{"compound": "hexagonal ZrSSe", "space_group": "P-6m2, No. 187", "method": "PBE+D3(BJ)", "electronic DOS in a window of about ±0.4 eV centered on the Fermi energy [states/eV per atom]": 0.288}
{"compound": "orthorhombic Zr2TiN3", "space_group": "Immm, No. 71", "system": "substitutional O impurity at the N site (O_N) (site 1 of 2), 6.67% O substitution", "method": "LDA", "electronic DOS in a window of about ±0.4 eV centered on the Fermi energy [states/eV per atom]": 0.393}
{"compound": "orthorhombic ordered W0.6Mo0.4", "space_group": "Fmmm, No. 69", "method": "r2SCAN+SOC", "electronic DOS in a window of about ±0.4 eV centered on the Fermi energy [states/eV per atom]": 0.495}
{"compound": "monoclinic Hf2MoWO10", "space_group": "Cm, No. 8", "method": "PBE", "remark": "doubtful: the average over energy may be far from the value at the Fermi level itself, and can even change the other way", "electronic DOS in a window of about ±0.4 eV centered on the Fermi energy [states/eV per atom]": 0.038}
{"compound": "rhombohedral ordered Ge0.875Si0.125", "space_group": "R3, No. 146", "system": "substitutional Sb impurity at the Ge site (Sb_Ge) (site 2 of 3), 7.14% Sb substitution", "method": "GFN1-xTB (tight binding)", "electronic DOS in a window of about ±0.4 eV centered on the Fermi energy [states/eV per atom]": 0.277}
{"compound": "orthorhombic Y2PBrCl2", "space_group": "Pmmm, No. 47", "method": "PBE", "remark": "doubtful", "electronic DOS in a window of about ±0.4 eV centered on the Fermi energy [states/eV per atom]": 0.227}
{"compound": "fcc copper", "system": "Ru substitutional (Ru_Cu), 1 out of 27", "method": "PBEsol", "electronic DOS in a window of about ±0.4 eV centered on the Fermi energy [states/eV per atom]": 0.384}
{"compound": "orthorhombic CoBi3", "space_group": "Pnma, No. 62", "system": "substitutional In impurity at the Bi site (In_Bi) (site 3 of 3), 4.17% In substitution", "method": "r2SCAN", "electronic DOS in a window of about ±0.4 eV centered on the Fermi energy [states/eV per atom]": 0.589}
{"compound": "Ti2SiGe", "space_group": "Pmmm", "method": "LDA", "electronic DOS in a window of about ±0.4 eV centered on the Fermi energy [states/eV per atom]": 0.633}
{"compound": "cubic niobium (Nb)", "space_group": "Im-3m, No. 229", "system": "Zr substitutional (Zr_Nb), 1 out of 32", "method": "r2SCAN", "remark": "doubtful", "electronic DOS in a window of about ±0.4 eV centered on the Fermi energy [states/eV per atom]": 1.359}
{"compound": "hexagonal ZrMoSe4", "space_group": "P-6m2, No. 187", "system": "neutral O interstitial defect (O_i), calculated in a cell of 24 atoms", "method": "GFN1-xTB (tight binding)", "remark": "doubtful: it relaxed to a cell whose proportions differ from the given one's by over 8%", "electronic DOS in a window of about ±0.4 eV centered on the Fermi energy [states/eV per atom]": 0.294}
{"compound": "triclinic Ga4PAsSb2", "space_group": "P1, No. 1", "method": "PBEsol", "electronic DOS in a window of about ±0.4 eV centered on the Fermi energy [states/eV per atom]": 0.052}
{"compound": "orthorhombic Hf3NbO8", "space_group": "Pmm2, No. 25", "system": "neutral F interstitial defect (F_i), calculated in a cell of 24 atoms", "method": "PBE", "remark": "doubtful", "electronic DOS in a window of about ±0.4 eV centered on the Fermi energy [states/eV per atom]": 0.167}
{"compound": "rhombohedral Hf5CN4", "space_group": "R-3m, No. 166", "system": "neutral N self-interstitial (N_i), calculated in a cell of 30 atoms", "method": "PBE", "electronic DOS in a window of about ±0.4 eV centered on the Fermi energy [states/eV per atom]": 0.249}
{"compound": "Ag", "space_group": "Fm-3m", "system": "Hg substituting for Ag, 1 in 27", "method": "PBE", "remark": "doubtful", "electronic DOS in a window of about ±0.4 eV centered on the Fermi energy [states/eV per atom]": 0.313}
{"compound": "Li3Ag", "space_group": "P63/mmc", "system": "Pd substituting for Ag, 16.7% Pd", "method": "LDA", "electronic DOS in a window of about ±0.4 eV centered on the Fermi energy [states/eV per atom]": 0.346}
{"compound": "trigonal Si2CGe", "space_group": "P3m1, No. 156", "system": "substitutional Ga impurity at the Si site (Ga_Si) (next to 4 C), 6.25% Ga substitution", "method": "r2SCAN", "remark": "doubtful", "electronic DOS in a window of about ±0.4 eV centered on the Fermi energy [states/eV per atom]": 0.081}
{"compound": "monoclinic Ta5NbN3", "space_group": "Cm, No. 8", "method": "AM05", "electronic DOS in a window of about ±0.4 eV centered on the Fermi energy [states/eV per atom]": 0.369}
{"compound": "rock-salt vanadium monoxide", "space_group": "Fm-3m, No. 225", "method": "PBEsol+U", "electronic DOS in a window of about ±0.4 eV centered on the Fermi energy [states/eV per atom]": 1.141}
{"compound": "monoclinic ZrTiGe2Si2", "space_group": "C2, No. 5", "method": "MS2", "electronic DOS in a window of about ±0.4 eV centered on the Fermi energy [states/eV per atom]": 0.352}
{"compound": "TiV3Al2C2", "space_group": "P3m1", "method": "optB88-vdW", "electronic DOS in a window of about ±0.4 eV centered on the Fermi energy [states/eV per atom]": 0.526}
{"compound": "TaWS4", "space_group": "P-6m2", "system": "Cl substituting for S (next to 3 W), 1 in 16", "method": "optB88-vdW", "electronic DOS in a window of about ±0.4 eV centered on the Fermi energy [states/eV per atom]": 0.386}
{"compound": "hexagonal ZrTaN2", "space_group": "P-6m2, No. 187", "system": "substitutional vanadium impurity at the Zr site, 1 out of 9", "method": "PBEsol", "electronic DOS in a window of about ±0.4 eV centered on the Fermi energy [states/eV per atom]": 0.349}
{"compound": "Mo6SnS8 Chevrel phase", "system": "neutral H interstitial defect (H_i), calculated in a cell of 30 atoms", "method": "r2SCAN", "remark": "doubtful", "electronic DOS in a window of about ±0.4 eV centered on the Fermi energy [states/eV per atom]": 0.394}
{"compound": "trigonal Hf2Zr3TaN6", "space_group": "P3m1, No. 156", "system": "substitutional Nb impurity at the Hf site (Nb_Hf) (site 2 of 2), 25% Nb substitution", "method": "r2SCAN", "electronic DOS in a window of about ±0.4 eV centered on the Fermi energy [states/eV per atom]": 0.315}
{"compound": "orthorhombic ordered TiSi0.75Ge0.25", "space_group": "Fmmm, No. 69", "system": "substitutional Al impurity at the Si site (Al_Si) (next to 4 Si and 8 Ti), 16.7% Al substitution", "method": "PBE", "electronic DOS in a window of about ±0.4 eV centered on the Fermi energy [states/eV per atom]": 0.627}
{"compound": "Zr2InC MAX phase", "system": "substitutional Zn impurity at the In site (Zn_In), 25% Zn substitution", "method": "PBE", "electronic DOS in a window of about ±0.4 eV centered on the Fermi energy [states/eV per atom]": 0.459}
{"compound": "rhombohedral GeSiCSn", "space_group": "R3m, No. 160", "method": "PBE", "electronic DOS in a window of about ±0.4 eV centered on the Fermi energy [states/eV per atom]": 0.056}
{"compound": "monoclinic ordered Hf0.5Ti0.5Si2", "space_group": "C2/m, No. 12", "system": "substitutional Al impurity at the Si site (Al_Si) (next to 3 Hf, 4 Si and 1 Ti), 6.25% Al substitution", "method": "PBE", "electronic DOS in a window of about ±0.4 eV centered on the Fermi energy [states/eV per atom]": 0.256}
{"compound": "rhombohedral Ti2CN", "space_group": "R-3m, No. 166", "system": "substitutional O impurity at the C site (O_C), 25% O substitution", "method": "PBEsol", "electronic DOS in a window of about ±0.4 eV centered on the Fermi energy [states/eV per atom]": 0.337}
{"compound": "tetragonal MoCo2", "space_group": "I4_1/amd, No. 141", "system": "substitutional W impurity at the Mo site (W_Mo), (001)-oriented, in-plane biaxial strain of -1.2%, 1 of 8 sites doped", "method": "PBE", "electronic DOS in a window of about ±0.4 eV centered on the Fermi energy [states/eV per atom]": 1.513, "spin polarisation near the Fermi level [%]": -17.75, "total magnetization of the cell [μB]": 10.89, "maximum spin magnetic moment on a single atom [μB]": 0.638}
{"compound": "Hf2Te3S3", "system": "neutral Te vacancy (next to 1 S) in a sheet, 32-atom cell", "method": "PBE", "electronic DOS in a window of about ±0.4 eV centered on the Fermi energy [states/eV per atom]": 0.177}